First-principles data

formula, system, functional, remark, result
Si-H bond cleavage in SiH2(GeH3)-H (a cluster model of SiGe) by F⁻ in aqueous solution, "plus 3 explicit H2O, etchant conc. 1 M, proceeding associatively", ωB97M-V/SMD//B3LYP-D4, this method missed its lab check, "relative electronic energy of the pre-reactive complex (separated reactants set to zero) -19.2 kJ/mol; electronic energy change from the separated reactants to the first transition state (forming the Si-F bond) -6.1 kJ/mol; electronic energy of the intermediate adduct with respect to the isolated reactants -14.0 kJ/mol; relative electronic energy of TS2 (Si–H scission with H transfer, separated reactants = 0) 63.0 kJ/mol; relative electronic energy of the product complex (separated reactants set to zero) -62.5 kJ/mol"
amorphous ternary oxide containing indium and zinc in a mole ratio of 1 to 3, "O atom (bonded to 4 Zn at 1.93 to 2.01 Å), quenched, defect-free, sample ID 2", HSE06 on r2SCAN geometries, such values missed their lab check; a learned potential made the glass, NQCC C_Q for ¹⁷O 2.23 MHz
a-InGaZnO (In:Ga:Zn = 2:1:3), "O atom (bonded to 1 In, 1 Ga and 2 Zn; 3.16 Å from the defect) at an O vacancy holding two H (charge +2; as one H on metal and a hydroxyl; the missing O was bonded to 1 In and 3 Zn; nearest metals Zn at 1.7 Å, Zn at 2.2 Å, Zn at 2.2 Å, In at 2.5 Å and Zn at 3.0 Å)", r2SCAN meta-GGA, such values missed their lab check; a learned potential made the glass, NQCC C_Q for ¹⁷O 2.09 MHz; electric field gradient asymmetry parameter 0.36
HfO2 (polar orthorhombic Pca2₁) doped with Ca on 3.12% of the cation sublattice and charge-balanced by vacancies on 1.56% of O sites, "(111) film, +3% biaxial strain, Hf31CaO63 SQS cell, homogeneous polarization switching with polar and spacer layers interchanged", DFT-LDA, not checked against measurements; another path to the same state is lower, energy barrier for polarization reversal 84.9 meV per formula unit